DFT results

Task: estimate the PBEsol result for MgZnGeSe4 (I-4) (remark: without LO-TO splitting).
Answer: highest optical phonon frequency at Γ 280 1/cm

Q: What does r2SCAN give for Si2TeS3 (C2)?
A: The average volume per atom is 25.7 Å³/atom.

Q: What does LDA give for BaCdPb (P63/mmc)?
A: The DOS within ~0.2 eV of EF is 0.175 states/eV per atom.

Task: estimate the HSE06 result for cubic strontium difluoride (Fm-3m) (started as fluorite).
Answer: calculated VBM–CBM gap 9.02 eV